- reaction 7 Al(CH3CH(CH2)CH3)3(g) + 2 Ni(acac)2(g) → Ni2Al3(s) + 4 Al(CH3CH(CH2)CH3)2(acac)(g) + 13 CH3C(CH2)CH3(g) + 13/2 H2(g), acac: acetylacetonate: RPBE//rev-vdW-DF2 (remark: this method missed its lab check, putting depositions too far uphill) E_elec(products) − E_elec(reactants) -4.78 eV, reaction free energy at 200 °C with each gas at 1 bar -16.46 eV, reaction free energy at 300 °C with each gas at 1 bar -18.52 eV, reaction free energy at 400 °C with each gas at 1 bar -20.59 eV